Simulation summary

HSE06 + SOC gives Nb2Ru3Si2 (space group No. 160) a undoped conductivity over relaxation time (a, 600 K) of 0.016 ×10¹⁸ per Ω m s, a undoped conductivity over relaxation time (a, 900 K) of 0.26 ×10¹⁸ per Ω m s, a undoped conductivity over relaxation time (c, 600 K) of 0.014 ×10¹⁸ per Ω m s and a undoped conductivity over relaxation time (c, 900 K) of 0.23 ×10¹⁸ per Ω m s. HSE06 + SOC predicts that Ag6SiO4(SO4) (space group No. 141) has a undoped conductivity over relaxation time (a, 600 K) of 0.00058 ×10¹⁸ per Ω m s, a undoped conductivity over relaxation time (a, 900 K) of 0.019 ×10¹⁸ per Ω m s, a undoped conductivity over relaxation time (c, 600 K) of 0.00077 ×10¹⁸ per Ω m s and a undoped conductivity over relaxation time (c, 900 K) of 0.026 ×10¹⁸ per Ω m s. r²SCAN + SOC predicts that CuZn2GaTe4 (space group No. 121) (remark: The undoped crystal's own electrons and holes change the coefficient by 10 μV/K or more up to 10¹⁸ per cm³ at 900 K, and the second set's often at heavier doping and lower temperature too. Those values hang on the gap, and on giving electrons and holes the same relaxation time. r2SCAN usually makes a gap too narrow. HSE06 gives these bands a gap of 1.54 eV) has a undoped conductivity over relaxation time (600 K) of 0.00030 ×10¹⁸ per Ω m s and a undoped conductivity over relaxation time (900 K) of 0.014 ×10¹⁸ per Ω m s. r²SCAN + SOC gives PtGeSe3 (space group No. 12) (remark: The undoped crystal's own electrons and holes change the coefficient by 10 μV/K or more up to 10¹⁸ per cm³ at 900 K, and the second set's often at heavier doping and lower temperature too. Those values hang on the gap, and on giving electrons and holes the same relaxation time. r2SCAN usually makes a gap too narrow. HSE06 gives these bands a gap of 1.34 eV) a undoped conductivity over relaxation time (600 K) of 0.0014 ×10¹⁸ per Ω m s and a undoped conductivity over relaxation time (900 K) of 0.034 ×10¹⁸ per Ω m s. HSE06 + SOC gives Ba2Ca2As2O (space group No. 139) a undoped conductivity over relaxation time (a, 600 K) of 0.00036 ×10¹⁸ per Ω m s, a undoped conductivity over relaxation time (a, 900 K) of 0.015 ×10¹⁸ per Ω m s, a undoped conductivity over relaxation time (c, 600 K) of 5.3e-05 ×10¹⁸ per Ω m s and a undoped conductivity over relaxation time (c, 900 K) of 0.0020 ×10¹⁸ per Ω m s. r²SCAN + SOC gives TmIr3B2 (space group No. 191) (remark: The undoped crystal's own electrons and holes change the coefficient by 10 μV/K or more up to 10²¹ per cm³ at 300 K, up to 10²¹ at 600 K and up to 10²¹ at 900 K, and the second set's often at heavier doping and lower temperature too. Those values, of which some even have their sign reversed, hang on the overlap, and on giving electrons and holes the same relaxation time. r2SCAN can close a real gap. In the DFT code and without spin-orbit coupling, HSE06 gives these bands no gap) a undoped conductivity over relaxation time (300 K) of 350 ×10¹⁸ per Ω m s, a undoped conductivity over relaxation time (600 K) of 360 ×10¹⁸ per Ω m s and a undoped conductivity over relaxation time (900 K) of 360 ×10¹⁸ per Ω m s. HSE06 + SOC predicts that Zr2TiNi2Pd2As4 (space group Pm) has a undoped conductivity over relaxation time (best conducting, 300 K) of 26 ×10¹⁸ per Ω m s, a undoped conductivity over relaxation time (best conducting, 600 K) of 30 ×10¹⁸ per Ω m s, a undoped conductivity over relaxation time (best conducting, 900 K) of 36 ×10¹⁸ per Ω m s, a undoped conductivity over relaxation time (second, 300 K) of 20 ×10¹⁸ per Ω m s, a undoped conductivity over relaxation time (second, 600 K) of 23 ×10¹⁸ per Ω m s and a undoped conductivity over relaxation time (second, 900 K) of 26 ×10¹⁸ per Ω m s. r²SCAN + SOC predicts that Cu2ZnSiTe2Se2 (space group C2) (remark: The undoped crystal's own electrons and holes change the coefficient by 10 μV/K or more up to 10¹⁸ per cm³ at 600 K and up to 10¹⁹ at 900 K, and the second set's often at heavier doping and lower temperature too. Those values, of which some even have their sign reversed, hang on the gap, and on giving electrons and holes the same relaxation time. r2SCAN usually makes a gap too narrow. HSE06 gives these bands a gap of 1.24 eV) has a undoped conductivity over relaxation time (600 K) of 0.0079 ×10¹⁸ per Ω m s and a undoped conductivity over relaxation time (900 K) of 0.13 ×10¹⁸ per Ω m s. r²SCAN + SOC gives BaSrMgAs2 (space group No. 36) a undoped conductivity over relaxation time (600 K) of 3e-05 ×10¹⁸ per Ω m s and a undoped conductivity over relaxation time (900 K) of 0.0030 ×10¹⁸ per Ω m s. r²SCAN + SOC predicts that Mg2Si2AsP3 (space group No. 5) has a undoped conductivity over relaxation time (best conducting, 900 K) of 0.00034 ×10¹⁸ per Ω m s, a undoped conductivity over relaxation time (second, 900 K) of 0.00033 ×10¹⁸ per Ω m s and a undoped conductivity over relaxation time (third, 900 K) of 0.00032 ×10¹⁸ per Ω m s. HSE06 + SOC predicts that BaCuTeF (space group No. 129) has a undoped conductivity over relaxation time (a, 900 K) of 0.00018 ×10¹⁸ per Ω m s and a undoped conductivity over relaxation time (c, 900 K) of 2.1e-05 ×10¹⁸ per Ω m s. HSE06 + SOC predicts that shandite Co3InSnS2 has a undoped conductivity over relaxation time (600 K) of 0.041 ×10¹⁸ per Ω m s and a undoped conductivity over relaxation time (900 K) of 0.57 ×10¹⁸ per Ω m s.